O-deficient, Sc-doped monoclinic HfO2 (P21/c), 6.25% of cation sites holding Sc and 1.56% of O sites empty for charge neutrality (+3% biaxial strain relative to the polar phase's (111) plane, lowest-energy orientation for this phase, one Hf30Sc2O63 SQS cell) was studied in LDA (remark: not checked against measurements), where its energy relative to the polar Pca21 film equals -52.1 meV per formula unit.
Within LAK on r2SCAN geometries, an O atom (bonded to 2 In and 2 Zn; 3.08 Å from the defect) at an O vacancy holding two H (charge +2; as one H on metal and a hydroxyl; the missing O was bonded to 1 In, 1 Ga and 2 Zn; nearest metals Ga at 1.9 Å, Zn at 2.0 Å, In at 2.6 Å, Ga at 3.3 Å and Zn at 3.5 Å) in a-InGaZnO (In:Ga:Zn = 1:1:4) (remark: such values missed their lab check; a learned potential made the glass; the structure isn't a minimum in HSE06; the sign means little, as η is near 1) is found to have a quadrupole coupling C_Q of ¹⁷O of -2.33 MHz.
An ordered monolayer of the carboxylic acid C13H23F3O2 (R-COOH → RCOO* + ½ H2, R = 12,12,12-trifluorododecyl) on clean aluminum (111) surface (surface density 4.15 molecules per nm², 2 in each cell) was studied in BEEF-vdW on rev-vdW-DF2 geometries (remark: not checked against measurements; a thicker slab binds a little more weakly), where its reaction energy per molecule (from the uncoated surface and the gas, negative if favourable) equals -2.50 eV.
the gas-phase conversion of In(CH3)3 to In(CH3)2(OOH) via protonolysis by H2O2 with release of CH4 was studied in ωB97M-V//ωB97X-D3(BJ), where its Eckart tunneling factor at the highest transition state (100 °C) equals 2.7, its Eckart tunneling factor at the highest transition state (200 °C) equals 1.8, its Eckart tunneling factor at the highest transition state (300 °C) equals 1.5 and its Eckart tunneling factor at the highest transition state (400 °C) equals 1.4.
An O atom (of a hydroxyl; neighbours In at 2.19 Å (which has 6 O), In at 2.26 Å (7 O), In at 2.26 Å (5 O); H at 0.977 Å; 0.98 Å from the defect) at interstitial H (charge -1; as a hydroxyl; nearest metals In at 2.4 Å, Ga at 2.6 Å, In at 2.6 Å, In at 2.7 Å and In at 2.8 Å) in amorphous In-Ga oxide (In:Ga = 3:1) was studied in r2SCAN (remark: such values missed their lab check; a learned potential made the glass; it may ionize in a larger cell; metals trap two of the electrons, and in HSE06 such forms are almost never as stable as charge +1), where its quadrupole coupling C_Q of ¹⁷O equals -5.15 MHz and its field-gradient asymmetry η equals 0.69.
the gas-phase conversion of AlH(CH3)F to AlHF2 via protonolysis by HF with release of CH4 was studied in transition-state theory with Eckart tunneling on PBE0-D3(BJ)//ωB97X-D3(BJ) (remark: the same calculation in ωB97M-V missed its lab check on rates; overstated, as the saddle lies below the reactants), where its log10 of the rate constant in cm³ molecule⁻¹ s⁻¹ (100 °C, high-pressure limit) equals -9.8, its log10 of the rate constant in cm³ molecule⁻¹ s⁻¹ (200 °C, high-pressure limit) equals -10.4, its log10 of the rate constant in cm³ molecule⁻¹ s⁻¹ (300 °C, high-pressure limit) equals -10.8 and its log10 of the rate constant in cm³ molecule⁻¹ s⁻¹ (400 °C, high-pressure limit) equals -11.0.
Within PBEsol on rescaled r2SCAN geometries, one S atom captured by the Si monovacancy in trimolybdenum silicide (space group Pm-3n) (remark: not checked against measurements) is found to have a log10 of the vacancies per host atom needed to trap half of the S (100 °C) of -94.5, a log10 of the vacancies per host atom needed to trap half of the S (400 °C) of -52.4 and a log10 of the vacancies per host atom needed to trap half of the S (800 °C) of -32.9.
A C atom (bonded to 3 H and Al; one of 2 alike) of intact adsorbed AlHMe2 on TMS-functionalized α-cristobalite SiO2(101) with 2.4 O-TMS and 2.4 OH per nm² (adsorption density 0.61 nm⁻²) was studied in r2SCAN on r2SCAN+rVV10 geometries (remark: one of several forms of this termination), where its Bader charge of C (ground state) equals -0.70 e, its Bader charge of C (with the core hole, counting its charge) equals -1.37 e, its adsorbate's gain of Bader electrons with the core hole (which overstates the charge transfer) equals 0.09 and its range of the initial-state C 1s shifts over the like atoms (highest less lowest) equals 0.23 eV.
Within r2SCAN+rVV10//rev-vdW-DF2, CHC(C)OH on the (100) surface of iridium (remark: the same calculation in rev-vdW-DF2 missed its lab check) is found to have a formation energy (against CH4(g), H2O(g) and H2(g)) of 3.25 eV.
The Ge_Si–Ti_Si pair in β-silicon nitride (charge 0, atom: Ti with 4 N at 1.87 to 1.89 Å, part of the defect) was studied in r2SCAN, where its Bader charge of Ti (ground state) equals 2.05 e.
A Zr_Si center in tungsten disilicide (space group I4/mmm) was studied in PBEsol on r2SCAN geometries (remark: not checked against measurements; may not be converged with the cell's size), where its solution energy (against bulk Zr and bulk Si) equals 2.48 eV.
Within G0W0@ωB97X-D3(BJ)//ωB97X-D3(BJ), gaseous Co(CO)(NO) (name: carbonyl(nitrosyl)cobalt) (remark: not checked against measurements; spin-contaminated) is found to have a binding energy of occupied level 7 (counted from the highest, with levels of like energy grouped) of 9.7 eV, a binding energy of occupied level 8 (counted from the highest, with levels of like energy grouped) of 10.1 eV, a binding energy of occupied level 9 (counted from the highest, with levels of like energy grouped) of 10.6 eV, a binding energy of occupied level 10 (counted from the highest, with levels of like energy grouped) of 14.3 eV, a binding energy of occupied level 11 (counted from the highest, with levels of like energy grouped) of 14.4 eV and a binding energy of occupied level 12 (counted from the highest, with levels of like energy grouped) of 15.5 eV.